Simulation summary

Formula  Symmetry  Case  Functional  HSE06+TS exfoliation energy [meV/Å²]
1T-Sc2CCl2  P-3m1  scheme: MBD-FI, parts: layers  HSE06+TS (on r2SCAN+rVV10's structures)  31.1